According to rVV10, C$_{2}$Cl$_{2}$FNS (space group No. 19) (under biaxial strain of +2.4% in the (001) plane) has a strain energy per atom of 0.992 meV per atom and a mean biaxial stress (tension positive) of 0.305 GPa.